DFT results

- gold adatom defect on an unsupported 2H-WS₂ monolayer with 2% in-plane biaxial tensile strain: HSE06 (remark: such sites, shapes and spins missed their lab check) h_Au above the outer atomic plane (q = 0) 2.39 Å, net atomic charge of Au from Bader analysis, charge state 0 -0.07 e, total spin moment, charge state -1 0.0 μB, shortest Au–S interatomic distance at charge -1 2.86 Å, h_Au above the outer atomic plane (q = -1) 2.23 Å, net atomic charge of Au from Bader analysis, charge state -1 -0.35 e